Simulation summary

With r²SCAN, we obtain for Cs3 Na1 Np2 O9 in P-3m1 a mean atoms-in-molecules (AIM) charge on Cs of 0.86 e, a mean atoms-in-molecules (AIM) charge on Na of 0.91 e, a mean atoms-in-molecules (AIM) charge on Np of 2.87 e and a mean atoms-in-molecules (AIM) charge on O of -1.03 e.
With r2SCAN+rVV10, we obtain for K2CuP3S9 in P21/c a mean atoms-in-molecules (AIM) charge on K of 0.86 e, a mean atoms-in-molecules (AIM) charge on Cu of 0.53 e, a mean atoms-in-molecules (AIM) charge on P of 1.66 e and a mean atoms-in-molecules (AIM) charge on S of -0.80 e.
With r²SCAN, we obtain for Ga3 Mo4 S24 V8 in P1 a mean atoms-in-molecules (AIM) charge on Ga of 1.31 e, a mean atoms-in-molecules (AIM) charge on V of 1.49 e, a mean atoms-in-molecules (AIM) charge on Mo of 1.27 e and a mean atoms-in-molecules (AIM) charge on S of -0.87 e.
Calculations on Co3 Ir4 Rh2 in C2/m with r²SCAN yield a mean atoms-in-molecules (AIM) charge on Co of 0.43 e, a mean atoms-in-molecules (AIM) charge on Rh of -0.04 e and a mean atoms-in-molecules (AIM) charge on Ir of -0.30 e.
Calculations on C1 Lu2 Te1 in P6_3/mmc with r²SCAN yield a mean atoms-in-molecules (AIM) charge on Lu of 1.77 e, a mean atoms-in-molecules (AIM) charge on C of -2.28 e and a mean atoms-in-molecules (AIM) charge on Te of -1.26 e.
Calculations on BaHgPaCl6 in P-31c with r2SCAN+rVV10 yield a mean atoms-in-molecules (AIM) charge on Ba of 1.65 e, a mean atoms-in-molecules (AIM) charge on Hg of 0.03 e, a mean atoms-in-molecules (AIM) charge on Pa of 2.49 e and a mean atoms-in-molecules (AIM) charge on Cl of -0.69 e.
With r²SCAN, we obtain for Tm2ReC2 in Pnma a mean atoms-in-molecules (AIM) charge on Tm of 1.68 e, a mean atoms-in-molecules (AIM) charge on Re of 0.07 e and a mean atoms-in-molecules (AIM) charge on C of -1.71 e.
With r²SCAN, we obtain for Ni1 Si64 in P-43m a mean atoms-in-molecules (AIM) charge on Ni of -0.02 e and a mean atoms-in-molecules (AIM) charge on Si of 0.00 e.
With r²SCAN, we obtain for Pt3 Rh1 Sn2 in Pmc2_1 a mean atoms-in-molecules (AIM) charge on Rh of -0.35 e, a mean atoms-in-molecules (AIM) charge on Pt of -0.58 e and a mean atoms-in-molecules (AIM) charge on Sn of 1.05 e.
Calculations on Se2 Ta1 in R-3m with r2SCAN+rVV10 yield a mean atoms-in-molecules (AIM) charge on Ta of 1.72 e and a mean atoms-in-molecules (AIM) charge on Se of -0.86 e.
Calculations on Ba2 Bi3 Pd4 Sn1 in P-4m2 with r2SCAN+rVV10 yield a mean atoms-in-molecules (AIM) charge on Ba of 1.28 e, a mean atoms-in-molecules (AIM) charge on Pd of -0.66 e, a mean atoms-in-molecules (AIM) charge on Sn of 0.16 e and a mean atoms-in-molecules (AIM) charge on Bi of -0.03 e.
Calculations on Ag1 Sn1 Te3 Y1 in P2_1/m with r2SCAN+rVV10 yield a mean atoms-in-molecules (AIM) charge on Ag of 0.03 e, a mean atoms-in-molecules (AIM) charge on Y of 1.82 e, a mean atoms-in-molecules (AIM) charge on Sn of 0.83 e and a mean atoms-in-molecules (AIM) charge on Te of -0.90 e.